hexagonal Ba3Ga2Al4 (P-6m2) / r2SCAN meta-GGA / ρλ along the worst axis 313 ×10⁻¹⁶ Ω m² / degree of spin polarization of the current 14 %
cubic BaGeSi (P2_13) / r²SCAN with spin–orbit coupling / valence-band spin splitting Δ_v 22 meV / CB spin splitting 7 meV